Simulation summary

TaNbS₄ in P2/m, #10 was studied in r²SCAN, where its density of states within about 0.4 eV of the Fermi energy equals 0.488 states/eV per atom.